[r2SCAN meta-GGA] TiSi2 (titanium disilicide) (Cmcm), free-standing wire, 1.23 nm across and running along [001],, 30-atom Ti10Si20 repeat unit, axial transport at 300 K (remark: not checked against measurements; very sensitive to the Fermi level): ballistic conductance (Fermi level shifted by -0.2 eV) = 3.89 G₀, ballistic conductance (Fermi level shifted by -0.1 eV) = 4.20 G₀, ballistic conductance (Fermi level shifted by +0.1 eV) = 6.64 G₀, ballistic conductance (Fermi level shifted by +0.2 eV) = 5.87 G₀